Compound, Space group, Method, Magnetic moment [Bohr magnetons per atom]
Nb2Mn3Si, R-3m, mBEEF, 0.73